[PBE] FeSe (space group P6_3/mmc, hexagonal): density of states within about 0.4 eV of the Fermi level = 1.136 states/eV per atom, spin polarisation near the Fermi level = -44.33 %, largest spin moment on one atom = 2.309 μB
[r2SCAN] ordered Hf0.5Zr0.5O2 (space group Cmmm, orthorhombic), Cu-for-Zr substitution (Cu_Zr), 1 of 4 replaced (remark: doubtful: the moment doesn't fit the electron count, so bands are partly filled on this k-mesh): net spin moment of the cell = 2.259 μB, largest spin moment on one atom = 0.870 μB